First-principles data

According to DFT-r2SCAN, a neutral Al antisite on the Ag site (Al$_{Ag}$) (site 2 of 2) in trigonal Ag$_{3}$ZnAl$_{6}$ [P-3m1] (periodic cell with 40 atoms) has an average outward movement of the atoms coordinating the defect site of 0.003 Å and a largest atomic shift in the host crystal of 0.051 Å.

According to DFT-r2SCAN, Y2CoNi3As4 [C222] has a D(E) averaged from about 0.4 eV below to about 0.4 eV above E$_{F}$ of 0.331 states/eV per atom, a spin polarisation in the vicinity of the Fermi level of 4.83 % and a largest on-site spin moment of 1.394 μ_B.

According to DFT-HSE06, a neutral Ir vacancy (V$_{Ir}$) in hexagonal IrB$_{3}$ [P6$_{3}$/mmc] (32-atom cell, Ir-rich growth conditions) (remark: doubtful: it includes the strain energy of another functional's geometry) has a formation energy of 0.5 eV.

According to PET-OMat-S (machine-learned potential), a Re-for-Mo substitution (Re$_{Mo}$) in tetragonal Ta$_{7}$Mo [P4/mmm] (1/4 substitution) has an energy of substitution of -0.6 eV.

At the DFT-HSE06 level, an In-for-Al substitution (In$_{Al}$) in cubic manganese aluminum [Pm-3m] (1/16 substitution) shows a D(E) averaged from about 0.4 eV below to about 0.4 eV above E$_{F}$ of 0.303 states/eV per atom, a spin polarisation in the vicinity of the Fermi level of -36.47 %, a total magnetization of the cell of 53.41 μ_B and a largest on-site spin moment of 3.502 μ_B.

At the DFT-PBEsol level, a Sb-for-Ge substitution (Sb$_{Ge}$) in cubic Fe$_{2}$AlGe [Fm-3m] (1/8 substitution) shows a D(E) averaged from about 0.4 eV below to about 0.4 eV above E$_{F}$ of 0.838 states/eV per atom and a largest on-site spin moment of 0.000 μ_B.

At the EV93 level, hexagonal IrAl$_{3}$ [P6$_{3}$/mmc] shows a D(E) averaged from about 0.4 eV below to about 0.4 eV above E$_{F}$ of 0.223 states/eV per atom.

At the DFT-r2SCAN level, the (100) face of tetragonal U$_{2}$SbN$_{2}$ [I4/mmm] (slab thickness = 3.8 Å) (remark: doubtful: it includes the strain energy of another functional's geometry) shows a surface formation energy of 1.4 J m⁻².

At the DFT-PBEsol level, a Mn-for-Cu substitution (Mn$_{Cu}$) (site 1 of 2) in kesterite copper zinc germanium sulfide [I-4] (1/8 substitution) (remark: doubtful) shows a total magnetization of the cell of 4.074 μ_B and a largest on-site spin moment of 3.608 μ_B.

According to DFT-r2SCAN, tetragonal CaLa$_{2}$Cu$_{3}$ [P4/mmm] has a formation energy from the elements of -0.1 eV atom⁻¹.

At the DFT-PBEsol level, a Cu-for-Ag substitution (Cu$_{Ag}$) (next to 12 Ag) in cubic NiAg$_{7}$ [Fm-3m] (1/28 substitution) shows an energy of substitution of 0.2 eV.

At the DFT-r2SCAN level, a neutral Pd vacancy (V$_{Pd}$) in trigonal La$_{2}$Pd$_{6}$Zn [P-3m1] (periodic cell with 27 atoms) shows an average outward movement of the atoms coordinating the defect site of -0.032 Å and a largest atomic shift in the host crystal of 0.103 Å.

According to DFT-r2SCAN, the (10-10) face of hexagonal Fe$_{3}$Pt [P6$_{3}$/mmc] (slab thickness = 11.2 Å) has a surface formation energy of 2.1 J m⁻².

At the HISS level, the (100) face of tetragonal Ti$_{5}$In$_{2}$Sn [I4/mmm] (slab thickness = 8.3 Å) (remark: doubtful: it includes the strain energy of another functional's geometry) shows a surface formation energy of 1.7 J m⁻².

At the DFT-r2SCAN level, a Cd-for-In substitution (Cd$_{In}$) in cubic MgLaAgIn [F-43m] (1/8 substitution) shows a D(E) averaged from about 0.4 eV below to about 0.4 eV above E$_{F}$ of 0.382 states/eV per atom.

According to DFT (LDA), rhombohedral Hf$_{8}$C$_{4}$N [R-3m] (remark: doubtful: it includes the strain energy of another functional's geometry) has a formation energy from the elements of -1.0 eV atom⁻¹.